Computed values

rev-vdW-DF2 run on PdF₅ (No. 15), neutral missing fluorine atom (site 2 of 3), Pd-rich limit, 36-atom supercell (remark: doubtful: it includes the strain energy of another functional's geometry) finished: formation enthalpy = 0.2 eV